DFT results

DFT-r2SCAN predicts that Zr on Si's site next to a vacancy of Si in alpha-quartz SiO2 (P3221) (net spin 0 μB at charge -2 and 1 μB at charge -3, in a metastable form at charge -2) (remark: it has rearranged away from the named sites; the same atoms are lower as another defect; a lower electronic state was found; one charge is never the lowest (negative U); an unsure charge correction; one vibration describes it poorly; such values missed their lab check) has a Huang–Rhys factor in charge state -2, starting from the geometry of charge state -3 of 32, an effective vibrational quantum ħΩ at charge -2 along the generalized coordinate Q between charge states -2 and -3 of 43 meV, a Huang–Rhys factor in charge state -3, starting from the geometry of charge state -2 of 270 and an effective vibrational quantum ħΩ at charge -3 along the generalized coordinate Q between charge states -2 and -3 of 15 meV.